Calculated properties

Within LAK on r2SCAN geometries, an O atom (bonded to 2 In and 1 Ga at 1.84 to 2.17 Å) in In-Ga-O in the amorphous phase (In:Ga at. ratio 1:1) (quenched sample no. 5, free of defects) (remark: such values missed their lab check; a learned potential made the glass) is found to have a ¹⁷O NMR quadrupolar coupling parameter C_Q of 5.77 MHz.
Within RPBE + harmonic transition-state theory on rescaled r2SCAN geometries and vibrations, diffusion of interstitial sulfur in cubic zirconium mononitride in Fm-3m, #225 (at the energy minimum S displaces one N atom and sits on its lattice site) (remark: not checked against measurements; the lowest interstitial has a host atom off its site, which may take a high barrier to reach; in the undisturbed crystal it would dissolve less, bind to vacancies much more strongly and perhaps move faster; the small cell strains the interstitial, raising its energy; the small cell strains the saddle, raising its energy; a lower path may have been missed; most of the impurity would be trapped at vacancies, so a measured diffusivity would be lower) is found to have a common logarithm of the diffusion constant in m² s⁻¹ at 100 °C of -48.7, a common logarithm of the diffusion constant in m² s⁻¹ at 400 °C of -30.3, a common logarithm of the diffusion constant in m² s⁻¹ at 800 °C of -21.8, an Arrhenius activation energy Ea of diffusion at 400 °C of 3.05 eV and a log10 of the diffusion pre-exponential factor D0 (m²/s) at 400 °C of -7.4.
A pair made of gold on a lattice site and a vanadium interstitial defect in diamond cubic silicon (charge +2, spin 1, about C2v symmetry, nucleus: Si with 4 Si at 2.35 to 2.36 Å, 4.8 Å from the atom with the most spin, mean of 2 alike) was studied in r2SCAN on HSE06 geometries, where its Voronoi atomic spin population ρ equals -0.004 electrons.
Within LAK ΔSCF on r2SCAN geometries, an In atom (neighbours O at 2.13, 2.14, 2.18, 2.23 and 2.24 Å; H at 1.95 Å; nearest metal Zn at 3.29 Å; 1.95 Å from the defect) at an O vacancy holding one H (charge -1; as H on metal; the missing O was bonded to 4 In; nearest metals In at 2.0 Å, In at 2.2 Å, In at 2.3 Å, In at 2.6 Å and Zn at 3.5 Å) in In-Zn-O in the amorphous phase (In:Zn at. ratio 2:1) (remark: not checked against measurements; a learned potential made the glass; it may ionize in a larger cell; metals trap two of the electrons, and in HSE06 such forms are almost never as stable as charge +1; without the cell's charged background, about 0.2 eV higher per unit of positive charge) is found to have an In 3d BE shift vs. mean In BE of the defect-free film of -0.22 eV.
Within HSE06, an argon interstitial defect in tellurobismuthite (bismuth(III) telluride) (remark: a lower state may be missing; spin-orbit coupling matters here, and is left out; the carriers may be the host's own; a charge may not be stable; this method missed its lab check) is found to have a (0/2+) defect level above the top of the valence band of 0.08 eV and a (0/2+) defect level below the bottom of the conduction band of 0.78 eV.
the reaction Al(N(CH3)2)(dmap)* → Al(dmap)* + N(CH3)2* on Al/Cu-terminated θ-CuAl2(101) (dmap: 1-dimethylamino-2-propoxide) was studied in rev-vdW-DF2 (remark: this method missed its lab check), where its energy barrier for the surface reaction from the adsorbed initial state equals 0.92 eV.
Si in place of C close to the boundary between the SiO2 film and the 4H-SiC(1-100) substrate (1.0 Å past interface 2 into 4H-SiC, position bonded to 4 silicon atoms) was studied in HISS (remark: one site in one model; the same calculation in HSE06 missed its lab check), where its (+1/0) charge transition level above the VBM of 4H-SiC equals 0.61 eV.
Within r2SCAN+rVV10//rev-vdW-DF2, AlClI2* → AlClI* + I* on the Al-terminated D0₂₃ ZrAl3(110) surface (remark: the same calculation in rev-vdW-DF2 missed its lab check; the saddle is mainly another motion than the bond's breaking) is found to have an energy barrier for the surface reaction from the adsorbed initial state of 0.04 eV and an ETS − E(gas-phase reactant) of -2.57 eV.
Substitutional B on the C site at the C-core 90° Shockley partial in cubic silicon carbide in F-43m, #216 (Burgers vector 1/6⟨112⟩, line along ⟨110⟩, glide plane (111), core structure: glide set, with the double-period reconstruction, one defect per 12.3 Å of line) was studied in HSE06 on r2SCAN geometries (remark: the same calculation in r2SCAN missed its lab check in Si), where its dislocation binding energy for a Fermi level 0.55 eV above the valence band maximum, positive if attractive equals 2.59 eV and its dislocation binding energy for a Fermi level 2.23 eV above the valence band maximum, positive if attractive equals 1.41 eV.
The reaction O-H* + BCl3 → O-BCl2* + HCl (first ligand exchange) on hydroxylated wurtzite ZnO(10-10) with 3.0 terminal OH, 3.0 bridging OH and 3.0 H2O per nm² (cell cross-section 1.34 nm² parallel to the surface) was studied in RPBE//r2SCAN+rVV10 (remark: not checked against measurements), where its energy of reaction from isolated reactants to isolated products, at the best site identified equals -0.11 eV.
Within HSE06, a pair made of a silicon atom occupying an aluminum lattice site and a titanium atom occupying an aluminum lattice site in wurtzite aluminum nitride in P63mc, #186 (charge -1, spin 3/2, about C1 symmetry, nucleus: N with 4 Al at 1.85 to 1.91 Å, 3.51 Å from the atom with the most spin) is found to have a principal component of A(¹⁴N) with the smallest absolute value of 14.2 MHz, a nitrogen-14 hyperfine interaction tensor eigenvalue with the middle absolute value of 14.3 MHz, a ¹⁴N HFC tensor principal value of greatest magnitude of 17.0 MHz and a core-polarization contribution to the ¹⁴N isotropic hyperfine coupling constant of -0.58 MHz.
Within LAK on r2SCAN geometries, an O atom (bonded to 1 In, 1 Ga and 1 Zn; 1.68 Å from the defect) at interstitial H (charge +1; as a hydroxyl; nearest metals Zn at 2.4 Å, Ga at 2.4 Å, In at 2.4 Å, In at 2.5 Å and Zn at 2.6 Å) in amorphous In-Ga-Zn-O (In:Ga:Zn = 5:1:3) (remark: such values missed their lab check; a learned potential made the glass) is found to have a ¹⁷O NMR quadrupolar coupling parameter C_Q of 2.89 MHz.
Within r2SCAN+rVV10, the band of the Ge-Si stretch of SiH bonded to two Cl and Ge (one mode per cell) at the reacting site after the step SiH2Cl2(g) → SiHCl2* + H* (at the two atoms of one dimer (bare Ge and bare Ge)) on adsorbate-free Ge(001)-(2x1) (cell covering 2.6 square nanometres) (remark: not checked against measurements; the product may have lower forms) is found to have an IIR per cell (E ⊥ surface) of 0.1 km/mol.
Within r2SCAN molecular dynamics, the recoil ejection of AlH from the surface of H-modified Al(111) (14.5 H nm⁻² added to the bare surface) (center-of-mass impulse on AlH along the outward normal, with its Al atom 1.58 Å below the highest atom and 3 Al-H bonds to the substrate, cell area 0.83 nm², T = 0 K) (remark: not checked against measurements) is found to have an outward translational energy of desorbed AlH4 (estimated, 4.146 eV recoil) of 0.28 eV, an outward translational energy of desorbed AlH4 (estimated, 4.308 eV recoil) of 0.47 eV and an outward translational energy of desorbed AlH4 (estimated, 7.18 eV recoil) of 3.37 eV.
The reaction Ta-N + NH3 → Ta-NH2 + H-N of one molecule with one Ta-N bond in amorphous Ta3N5 (at one 1.97 Å bond picked for a low transition state, with the attacked Ta bonded to 5 N, and the leaving N to 3 Ta at angles of 100° and 135° to the bond) was studied in r2SCAN on r2SCAN+rVV10 geometries (remark: barely checked against measurements; a learned potential made the glass; other bonds change too; probably about 0.2 eV too low, to judge by coupled cluster on molecules; the search is unsure in glasses with a metal; the attacked bond doesn't fully break), where its ETS (vs. free gas + empty glass) equals 0.73 eV.
Interstitial Br in cubic BAs in F-43m (in the lowest form on its migration path) was studied in r²SCAN (remark: not checked against measurements), where its relaxation volume ΔV_rel of the +1 charge state, Fermi energy at the valence band edge equals 29.9 Å3 and its Ω_rel for q = +1 with EF at the conduction-band minimum equals 28.8 Å3.
Within rev-vdW-DF2, cyclo[CH(SiCl3)CHCHCHCH]/tetragonal MoSi2(110), Mo/Si termination (remark: this method missed its lab check; some starts fell apart, so it may be short-lived) is found to have an adsorption energy, with more negative values meaning stronger binding of -1.82 eV and an E_f (vs. HCl(g), SiH4(g), CH4(g), H2(g)) of 1.62 eV.
the aqueous cleavage of the Ge-Ge bond of Ge(OH)3-GeH3 (a cluster model of germanium) by water (helped by H3PO4) (3 further explicit waters, etchant at 1 mol/L, associative path) was studied in PBE0-D3(BJ)/SMD//B3LYP-D4 (remark: this method missed its lab check), where its Gibbs free energy of INT4 relative to the separated reactants (bond broken, new group on the centre) at 25 °C equals 150.3 kJ/mol and its Gibbs free energy of the product complex relative to the separated reactants at 25 °C equals 32.6 kJ/mol.
A vanadium interstitial defect in zinc blende SiGe (an ordered alloy, charge +1, spin 2, about Td symmetry, nucleus: Ge with 4 Si at 2.38 to 2.40 Å, 4.89 Å from the atom with the most spin, mean of 4 alike) was studied in r2SCAN on HSE06 geometries (remark: the ground state is unsure; a mean over unlike nuclei or directions; the isotropic part lacks core polarization), where its isotropic ⁷³Ge hyperfine constant equals -3.36 MHz and its anisotropic ⁷³Ge hyperfine coupling constant b (A∥ = a + 2b) equals -0.14 MHz.
An F atom (bonded to C) of intact adsorbed CF2 on hydroxylated monoclinic HfO2 (-111) facet with 2.3 terminal OH and 2.3 μ-OH groups per nm² (θ = 0.76 nm⁻²) was studied in r2SCAN ΔSCF on r2SCAN+rVV10 geometries (remark: its lab check passed, but had no case like this; at best metastable, as a reacted form is lower; a bond of the surface opens), where its binding energy Eb of the fluorine 1s level with respect to the vacuum level of the surface without adsorbates (calibrated to one measured line) equals 691.25 eV.
solid Al2(C5H10N)2(Me)4 (C5H10N has SMILES [NH-]C1CCCC1) (molecular crystal, space group P41212, 4 formula units per primitive cell) was studied in rev-vdW-DF2, where its Al-C bond length (avg.) equals 1.979 Å, its Al-N bond length (avg.) equals 1.969 Å, its shortest intermolecular C···H distance equals 2.61 Å, its closest approach of hydrogen atoms in different molecules equals 2.15 Å and its shortest intermolecular N···C distance equals 3.64 Å.
Within HSE06, interstitial As in zinc-blende GaAs in F-43m (net spin 0 μB at charge +1 and 1 μB at charge 0, in a metastable form at charge 0) (remark: one vibration describes it poorly; from an extrapolated curve; such values missed their lab check) is found to have a Huang–Rhys factor S for relaxation in charge state 0 from the geometry of charge state +1 of 43.
Within harmonic transition-state theory on RPBE//rev-vdW-DF2, the reaction cyclo[C(CH3)N(CH3)SiN(CH3)]* → SiN(C(CH3)(NCH3))(CH3)* on Co(0001) is found to have a log10 kf(200 °C) in s⁻¹ of 8.9, a log10 kf(300 °C) in s⁻¹ of 9.6, a log10 kf(400 °C) in s⁻¹ of 10.1 and a common logarithm of the rate constant of the back reaction in s⁻¹ at 300 °C of 1.2.
cubic platinum in Fm-3m, #225 (shear plane (110), shear direction [1-10], remaining stresses zero) was studied in r²SCAN (remark: a lower, probably false magnetic state was set aside; past the first instability in r2SCAN), where its lowest Christoffel eigenvalue ρv² over all propagation directions at 7% shear strain equals -20.2 GPa, its lowest Christoffel eigenvalue ρv² over all propagation directions at 14% shear strain equals -63.4 GPa and its lowest Christoffel eigenvalue ρv² over all propagation directions at 19.2% shear strain equals -49.4 GPa.